DFT results

PBE+D3(BJ) run on face-centered cubic caesium(110) surface, 10.7 Å thick layer (remark: doubtful: it includes the strain energy of another functional's geometry) finished: γ_surf = 0.1 J/m2
LDA run on TaNbCN(11-20) surface (P3m1, No. 156), 9.0 Å thick layer finished: computed electronic band gap = 0.0 eV